Simulation summary

* GeSi3O8 (Fmm2, No. 42): GGA-PBE volume per atom 19.1 Å³/atom
* Bi2CoK4 (C2221, No. 20): GGA-PBE volume per atom 40.6 Å³/atom